Simulation summary

| compound | case | theory | remark | ¹⁷⁷Hf Fermi contact hyperfine interaction [MHz] | axial part (A∥ − A_iso)/2 of the ¹⁷⁷Hf hyperfine tensor [MHz] |
|---|---|---|---|---|---|
| baddeleyite-type hafnia | vacancy–Ba complex (V_{O}–Ba_{Hf}), charge -1, spin 1/2, on the O site with 3 Hf at a mean 2.08 Å, about C1 symmetry, nucleus: Hf with 7 O at 2.03 to 2.26 Å, 3.5 Å from the atom with the most spin | r2SCAN on HSE06 geometries | hardly checked against measurements for such a metal; the orbital term is left out, and may be large; the isotropic part lacks core polarization | 17.8 | 0.74 |